Computed values

compound	symmetry	system	method	theoretical VBM–CBM gap [eV]
trigonal Ga$_{5}$AlP$_{6}$	P3m1	-	r2SCAN	1.7
YZn2Ga2	I4/mmm	at 3 GPa	HSE06	0.0